Crystal	Space group	Case	Functional	Static dielectric constant
Na2SiN2	C2/m	fixed Na2CN2 cell	r²SCAN	58